DFT results

When Co₃Ni₂ (No. 123) is calculated with DFT (r2SCAN), the ⟨V_Bader⟩(Co) is 10.5 Å^3 and the ⟨V_Bader⟩(Ni) is 10.9 Å^3.